Compound, Symmetry, Method, Conduction-band effective mass [mₑ]
CsH5P2O8, P21/c, r²SCAN, 0.51
ZnCd2PbF8, P2/m, r²SCAN, 0.93
gadolinium dichloride, R3m, r2SCAN+rVV10, 13.00
sodium aluminum molybdate, C2/c, r²SCAN, 4.30